DFT results

When Ta2O5 (rhombic) is measured, the density is 8.2 g/cm³.
Task: estimate the DFT-PBEsol result for orthorhombic ditantalum pentoxide [Pmmn, no. 59].
Answer: density 7.584 g/cm³, mean distance to the nearest neighbour 1.931 Å, lattice constant a 3.845 Å, lattice constant b 13.02 Å and mean distance from the Ta site to its 5 nearest neighbours 1.950 Å

Task: estimate the DFT-PBEsol result for Ni5Zn4Ga [P4/m].
Answer: density of states within about 0.2 eV of the Fermi level 0.535 states/eV per atom

Task: estimate the DFT-PBEsol result for hexagonal MoRu4 [P-6m2, no. 187].
Answer: density of states within about 0.2 eV of the Fermi level 0.941 states/eV per atom

Q: What does DFT-PBEsol give for cubic PbRuO3 [Pm-3m, no. 221] (lattice parameters set to BaRuO3 values)?
A: The mean distance to the nearest neighbour is 2.150 Å and the mean distance from the Pb site to its 12 nearest neighbours is 2.808 Å.

Q: What does DFT-PBEsol give for orthorhombic WMoC2 [Pmm2, no. 25] (+3.38% shear deformation between [100] and [010])?
A: The density of states within about 0.2 eV of the Fermi level is 0.190 states/eV per atom, the mean Fermi velocity is 5.051 10⁵ m/s, the energy relative to the unstrained cell is 10.93 meV/atom and the shear stress is 10.05 GPa.

Q: What does DFT-PBE give for InGaO3 [R-3c] (remark: without LO-TO splitting)?
A: The highest zone-center phonon is 626 cm⁻¹.

Task: estimate the PET-OMat-S (machine-learned potential) result for gamma''-iron mononitride ((001) biaxial strain, ε = +1%) (remark: without LO-TO splitting).
Answer: highest zone-center phonon 606 cm⁻¹

Q: What does RPBE give for Ga2AlAs3 [P3m1]?
A: The bulk modulus is 59 GPa.